Simulation summary

ωB97M-V/C-PCM//B3LYP-D4 with no outer waters gives the aqueous half-reaction [Cu(OH)(H2O)5]²⁺ + H⁺ + e⁻ ⇌ [Cu(H2O)6]²⁺ (remark: the same calculation in ωB97M-V/SMD missed its lab check; a ligand is largely a radical, so the oxidation state is only formal) an E° vs SHE of 2.88 V.